When a Zn atom (bonded to 4 O; 2.55 Å from the defect) at interstitial H (charge +1; as a hydroxyl; nearest metals Ga at 2.4 Å, Zn at 2.6 Å, Ga at 2.6 Å, In at 2.7 Å and In at 2.7 Å) in amorphous phase of InGaZnO₄ (270 K/ps quench) is calculated with HSE06 on r²SCAN geometries (remark: such values missed their lab check; a learned potential made the glass), the C_Q (e²qQ/h) of ⁶⁷Zn is 34.4 MHz.

When a Zn atom (bonded to 4 O at 1.89 to 2.14 Å) in amorphous indium zinc oxide with an atomic In:Zn ratio of 1:3 (defect-free, quenched sample 1) is calculated with HSE06 on r²SCAN geometries (remark: such values missed their lab check; a learned potential made the glass), the C_Q (e²qQ/h) of ⁶⁷Zn is -24.7 MHz.